Simulation summary

LiMg4RhF12 (Cmm2); r²SCAN; bulk modulus 93 GPa
ScCuGe (P-62m, #189); r²SCAN; bulk modulus 114 GPa
SrY2Te4 (R-3m, #166); r2SCAN+rVV10; bulk modulus 28 GPa
LiMg2Ni (Fm-3m, #225); r²SCAN; bulk modulus 58 GPa
Ca3PdAu2Sn3 (P-62m, #189); r2SCAN+rVV10; bulk modulus 72 GPa
Ba2ThO4 (Pbam, #55); r²SCAN; bulk modulus 93 GPa
BaCu3GeO (I4/mmm); r2SCAN+rVV10; bulk modulus 98 GPa
Ti11IrO24 (P2, #3); r2SCAN+U; bulk modulus 235 GPa
PbZr2GeO8 (I-42m, #121); r²SCAN; bulk modulus 188 GPa
TaIr3PtAu (C2/m, #12); r²SCAN; bulk modulus 272 GPa
BeSnP2 (P-4m2, #115); r2SCAN+rVV10; bulk modulus 82 GPa
Ni2CoO6 (Pnnm, #58); r²SCAN; bulk modulus 230 GPa